When CaAl2Si2-type Mg₂BaAs₂ is calculated with hybrid DFT (HSE06), the computed band gap is 1.67 eV.
When ScCuSe₂ (C2/m, no. 12) is calculated with hybrid DFT (HSE06), the computed band gap is 1.47 eV.
When Fe₇Li₅O₁₂ (C2, no. 5) is calculated with r2SCAN+U, the computed band gap is 1.07 eV.
When Ti₂Pb₃O₇ (I4/mmm, no. 139) is calculated with G0W0 with spin-orbit coupling, the computed band gap is 2.83 eV.